La$_2$YLuO$_6$ in P3m1, (11$\bar{2}$0) surface plane, 3.8 Å film; DFT (PBE); ionisation energy 4.33 eV
Ca4SiGe in P4/mmm, (101) surface, 16.4 Å film; DFT (PBEsol); ionisation energy 2.85 eV
AlVO$_4$ in I$\bar{4}$m2, (100) surface plane, 3.7 Å film; DFT (PBE); ionisation energy 7.76 eV
KO$_3$Br in R3m, (11$\bar{2}$0) surface plane, 9.1 Å film; DFT (PBE); ionisation energy 6.53 eV
WMoO4 in Cm, sheet, 1 layer; r2SCAN meta-GGA; ionisation energy 6.88 eV
AlPS$_4$ in I$\bar{4}$, (100) surface plane, 8.3 Å film; r2SCAN meta-GGA; ionisation energy 6.72 eV
Rb$_2$S$_3$ in Cmc2$_1$, (100) surface plane, 11.0 Å film; HSE06@PBE; ionisation energy 5.20 eV
alpha-HGaO$_2$ in Pnma, (010) surface plane, 6.0 Å film; DFT (PBEsol); ionisation energy 7.44 eV